Simulation summary

bixbyite indium oxide, F_O center | DFT-r2SCAN | Bader charge on F for defect charge state q = +1: -0.81 e
H3PO4-aided reaction of SiF3-NH2 (SiN cluster model) with liquid water to break the Si-N bond, extra explicit waters: 3, etchant: 1 M, mechanism: associative | LC-ωPBE-D3(BJ)/SMD//B3LYP-D4 (remark: this method missed its lab check; ωB97M-V's Si-N barriers are far below those from measured etch rates) | overall free-energy barrier ΔG‡ (25 °C, largest climb from the reactants or any earlier minimum, even an off-pathway one): 75.2 kJ mol⁻¹ | log10(k_Eyring/s⁻¹) per bond at 25 °C with 1 mol/L etchant: -0.4
Ti(N(CH3)2)2(NH3) adsorbed on N/Ti-terminated TiN(100) | r2SCAN+rVV10//rev-vdW-DF2 (remark: the same calculation in rev-vdW-DF2 missed its lab check) | formation energy w.r.t. Ti(s) + CH4(g) + NH3(g) + H2(g): 0.95 eV
reaction Sc(Me-amd)Cp2(g) + 3 Al(CH3)3(g) → Al3Sc(s) + 21/5 CpH(g) + 2 HCN(g) + 47/5 H2(g), Me-amd: N,N'-dimethylacetamidinate | RPBE//rev-vdW-DF2 (remark: this method missed its lab check, putting depositions too far uphill) | reaction energy without zero-point or thermal corrections: 10.54 eV | ΔrG at 200 °C, pi = 1 bar for every gas: 2.73 eV | ΔrG at 300 °C, pi = 1 bar for every gas: 1.48 eV | ΔrG at 400 °C, pi = 1 bar for every gas: 0.22 eV
gas-phase protolysis Ru(CH3)Cp(CO)2 + HCl → RuCpCl(CO)2 + CH4 | ωB97M-V//ωB97X-D3(BJ) | Eckart tunneling coefficient of the highest-lying transition state at 100 °C: 2.4 | Eckart tunneling coefficient of the highest-lying transition state at 200 °C: 1.7 | Eckart tunneling coefficient of the highest-lying transition state at 300 °C: 1.4 | Eckart tunneling coefficient of the highest-lying transition state at 400 °C: 1.3
Si (silicon), Mn_i diffusion, path: the lowest for long-range travel, charge +1 | DFT-r2SCAN | Em: 0.61 eV
octafluorocyclobutane adsorbed on α-cristobalite SiO2(101) with 4.9 Si-CH3 per nm², associative (non-dissociative) adsorption at 0.61 nm⁻² | r2SCAN+rVV10 | adsorbate net charge from Bader analysis: -0.03 e | vacuum-level change caused by the adsorbate: 0.04 eV
NiSi2 (nickel disilicide) (Fm-3m, No. 225), slip on (001) with slip vector [100], 1.39 Å between the planes across the cut, 3% out-of-plane tensile strain, constant-stress enthalpy including the work term of the normal load | RPBE on r2SCAN geometries (remark: not checked against measurements) | unstable stacking energy, atoms relaxed laterally as well as along the fault normal: 1231 mJ/m²
gaseous Fe(O2CH)2⁺, sextet, cation of: bis(formato)iron | r2SCAN-D4//ωB97X-D3(BJ) | ΔE_elec (quartet − sextet): 0.28 eV
amorphous InGaZnO4, In atom (bonded to 6 O; 3.56 Å from the defect) at an O vacancy (charge 0; the missing O was bonded to 1 In, 1 Ga and 2 Zn; nearest metals In at 1.7 Å, Ga at 1.7 Å, Zn at 2.4 Å, Zn at 2.8 Å and In at 3.6 Å) | DFT-r2SCAN (remark: such values missed their lab check, which had only other elements; a learned potential made the glass) | ¹¹⁵In quadrupole coupling C_Q (eQV_zz/h): -138 MHz | ηQ: 0.74
amorphous Al2O3 film surface with an areal OH density of 7.2/nm², reaction Ta(NMe2)5 → Ta(NMe2)4* + NMe2* (Ta(NMe2)5 = pentakis(dimethylamido)tantalum), at a gas pressure of 10 Pa, in a 1.11 nm² simulation cell | transition-state theory on ωB97M-V//r2SCAN+rVV10 (remark: r2SCAN+rVV10 missed its lab check on sticking probabilities; a higher saddle may lie on the way; a lower path may exist; crowded by its periodic images; includes a rearrangement of the surface; one patch of a glass that a learned potential made; other bonds change too; the slab has a lower form; with estimated vibrations) | log10 of the site-normalised net rate (s⁻¹) at 150 °C, parallel reactions not considered: -20.0 | log10 of the site-normalised net rate (s⁻¹) at 250 °C, parallel reactions not considered: -14.9 | log10 of the site-normalised net rate (s⁻¹) at 350 °C, parallel reactions not considered: -13.0 | log10 of the site-normalised net rate (s⁻¹) at 450 °C, parallel reactions not considered: -11.6
O2 adsorbed on Si-terminated MnP-type RhSi(011) (axes b < a < c) | optB88-vdW//rev-vdW-DF2 (remark: the same calculation in rev-vdW-DF2 missed its lab check) | E_ads (negative if bound): -2.38 eV | formation energy referenced to gas-phase H2O and H2: 2.38 eV
P substituting for Ni at the Σ3 (111)[1-10] symmetric tilt grain boundary in CsCl-type NiAl, one solute atom per 0.57 nm² | RPBE (remark: not checked against measurements) | solute binding energy at the most stable site relative to a substitutional site in bulk NiAl, negative if bound: -1.26 eV
the gas-phase ion-pair formation e⁻ + i-C3F7OCH3 → i-C3F7⁻ + OCH3⁺ (rearranged) + e⁻, parent molecule: heptafluoroisopropyl methyl ether | r2SCAN-D4//ωB97X-D3(BJ) (remark: not checked against measurements) | reaction threshold energy from thermochemistry at 0 K: 8.65 eV
one Zn atom adsorbed on the Ta-terminated side of a clean θ-TaN(0001) slab | rev-vdW-DF2 | shortest distance to an Ta atom at the transition state of the lowest-barrier hop: 2.64 Å | perpendicular height at the transition state for the most favourable hop, referenced to the clean surface's highest atom: 2.15 Å | Bader charge at the saddle point for the most favorable hop: -0.12 e | size of the adatom's Hirshfeld spin moment at the activated state of the easiest hop: 0.00 μ_B
Br/Mo5Si3(110) adlayer system with atomic Br on the Si termination, simulation cell of 1.01 nm² in the surface plane | RPBE//rev-vdW-DF2 (remark: not checked against measurements) | mean energy of formation per adsorbate from Br2(g) at 8.0 per nm²: -1.18 eV | mean energy of formation per adsorbate from Br2(g) at 9.0 per nm²: -0.98 eV
asymmetric 52.2° grain boundary (5 -11 3)/(-5 -9 7) (Σ31) in CsCl-type RhAl | r2SCAN + Landauer transport (remark: this method missed its lab check on pure metals' clean boundaries; may depend on the cell's size; a form of nearly equal energy has another resistance; may not be converged) | RA product: 4.83 fΩ m² | mean reflection coefficient for electrons arriving from the (5 -11 3) grain: 67.8 % | mean reflection coefficient for electrons arriving from the (-5 -9 7) grain: 66.8 % | ballistic Landauer conductance per unit area: 0.1393 ×10¹⁵ S/m²
bond scission in Mo(NH3)Cl4* to give MoCl4* and NH3* on a β-Mo2N(001) slab terminated by Mo and N atoms | r2SCAN+rVV10//rev-vdW-DF2 (remark: the same calculation in rev-vdW-DF2 missed its lab check; may include the slab's own magnetism; only an estimate, as no saddle converged) | energy barrier for the surface reaction from the adsorbed initial state: 1.24 eV
LaRh3Si2 (P6/mmm) | TASK (remark: not checked against measurements; the lattice has imaginary phonons at 295 K in one or more functionals) | ballistic-limit conductance per cross-sectional area, current crossing the (0001) plane: 0.667 ×10¹⁵ S/m² | ballistic-limit conductance per cross-sectional area, current crossing the (10-10) plane: 0.236 ×10¹⁵ S/m² | ballistic-limit conductance per cross-sectional area, current crossing the (11-20) plane: 0.237 ×10¹⁵ S/m² | ballistic-limit conductance per cross-sectional area, current crossing the (10-11) plane: 0.565 ×10¹⁵ S/m² | orientation-averaged ballistic conductance per unit area: 0.419 ×10¹⁵ S/m²
dissociation of SiH3OCH(CH2N(CH3)2)(CH3)* into dmap* and SiH3* on the Cu(111) surface, dmap: 1-dimethylamino-2-propoxide | rev-vdW-DF2 (remark: not checked against measurements) | energy change of the surface reaction, each species adsorbed on its own: -0.12 eV
I elimination from adsorbed cyclo[CH(SiI3)CHCHCHCH] to adsorbed cyclo[CH(SiI2)CHCHCHCH] plus adsorbed I on the Si-terminated Mo3Si(110) surface | rev-vdW-DF2 (remark: not checked against measurements) | energy change of the surface reaction, each species adsorbed on its own: -1.02 eV
zinc blende SiGe (F-43m, No. 216), Fe_i center, ordered alloy, total magnetic moment 3 μB for q = +1 and 2 μB for q = 0 | HISS (remark: such values missed their lab check) | relaxation energy in charge state +1, from the equilibrium geometry of charge state 0: 0.15 eV | HR factor, q = +1, starting at the q = 0 geometry: 6.5 | effective phonon energy at charge +1, +1/0 configuration coordinate: 22 meV | relaxation energy in charge state 0, from the equilibrium geometry of charge state +1: 0.14 eV | HR factor, q = 0, starting at the q = +1 geometry: 6.2 | effective phonon energy at charge 0, +1/0 configuration coordinate: 23 meV
first transition state in the aqueous cleavage of the Si-Si bond of SiH2(SiH3)-SiH3 (a cluster model of silicon) by H2F3⁻, 3 further explicit waters, etchant at 1 mol/L, associative path; at this point: Si-F forms and 2 H transfers | B3LYP-D4/C-PCM | interatomic distance r(Si-Si) for the bond to the departing group: 2.341 Å | magnitude of the imaginary vibrational frequency: 124 cm⁻¹ | forming Si–F bond distance: 2.119 Å | angle θ between the incipient bond and the bond to the leaving group (LG): 87 deg
bare β-Si3N4 (0001) surface, Cl atom (in BCl2; bonded to B, and to Si of the surface) of reacted BCl3 (split into BCl2 (on N and Si) and Cl (on Si)), adsorbed at a surface density of 0.67 × 10¹⁴ per cm² | r2SCAN+rVV10 (remark: the surface is metastable, as it has a lower form; other products may be lower) | Cl-B bond distance: 1.85 Å | chlorine–silicon bond distance to the surface: 2.32 Å | height above the topmost non-hydrogen atom of the adsorbate-free surface: 1.5 Å
one fluorine atom introduced into the amorphous Ta2N structure, in one cell, at the highest saddle of the easiest endless path, with nearby atoms Ta 2.00, Ta 2.18, N 2.23, Ta 2.39, Ta 2.43 Å away, without zero-point energy | DFT-r2SCAN (remark: not checked against measurements; for H in metallic glasses such barriers are mostly above the measured ones; a learned potential made the glass) | permeability activation energy EΦ per atom referenced to F2(g): -1.10 eV | diffusion activation energy ED: 2.42 eV
reaction InF(OH)(g) + e⁻ → InF(g) + OH⁻(g) | ωB97M-V//ωB97X-D3(BJ) (remark: not checked against measurements) | reaction threshold energy from thermochemistry at 0 K: -0.22 eV
clean (110)-oriented RuAl surface, C atom (bonded to O and Mo, and to 2 Ru and Al of the surface; one of 2 alike) of intact adsorbed Mo(CO)6, adsorbed at a surface density of 1.00 × 10¹⁴ per cm² | r2SCAN ΔSCF on r2SCAN+rVV10 geometries (remark: not checked against measurements; at best metastable, as a reacted form is lower) | C 1s core-level shift (work function of the adsorbate-free surface added) with respect to C bound to O and Mo in gaseous molybdenum hexacarbonyl: -3.44 eV | initial-state part of the C 1s shift (relative to C bonded to O and Mo in gaseous hexacarbonylmolybdenum, after adding the adsorbate-free surface's work function): -0.31 eV | final-state (screening) part of the C 1s shift (relative to C bonded to O and Mo in gaseous hexacarbonylmolybdenum, after adding the adsorbate-free surface's work function): -3.13 eV
gas-phase reaction [Al(NEt2)3]2 → 2 Al(NEt2)3 | r2SCAN-D4//PBE0-D3(BJ) (remark: not checked against measurements) | reaction enthalpy for dissociation at 298 K: 181.1 kJ mol⁻¹
IrAl thermal ALD on Al/Ir-terminated IrAl(110) using sequential Ir(CH2CHCH2)(CO)3, Al(N(CH3)2)3 and H2 pulses, doses: 10 Pa for 2 s then 100 Pa for 10 s then 100 Pa for 10 s, with 5 s purges | a mean-field microkinetic model on optB88-vdW//rev-vdW-DF2 (worse than guessing on published processes) (remark: this model missed its lab check; growth from the precursor alone may be false; the model has no sink for the precursor's carbon, so any that stays limits growth; no sign that the precursor is stable) | T_max of the ALD window (temperature scan from 50 to 400 °C): 350 °C
dissociation of adsorbed cyclo[CH(SiH2)CHCHCHCH] into adsorbed Cp and SiH2 on the Si-terminated TiSi(210) surface (lattice parameters b < c < a) | rev-vdW-DF2 (remark: not checked against measurements) | energy change of the surface reaction, each species adsorbed on its own: -0.55 eV
dipolar dissociation (DD) channel e⁻ + BiBr3 → Br⁻ + [BiBr2]⁺ + e⁻ (gas phase) | B2GP-PLYP-D3(BJ)//ωB97X-D3(BJ) (remark: not checked against measurements) | reaction threshold energy from thermochemistry at 0 K: 7.37 eV
HfBe5 (P6/mmm, No. 191), crystal structure from r2SCAN | r2SCAN + spin-orbit coupling + Boltzmann transport with a constant mean free path (remark: the same calculation in r2SCAN missed its lab check) | ordinary low-field Hall coefficient RH for B ∥ a at 295 K (negative for electrons): 5.03 ×10⁻¹⁰ m³/C | ordinary Hall resistivity per unit field ρH/B at 295 K for weak B along c (negative for electron-like conduction): 6.47 ×10⁻¹⁰ m³/C | low-field ordinary Hall constant at 295 K, averaged over field directions (positive if hole-like): 5.51 ×10⁻¹⁰ m³/C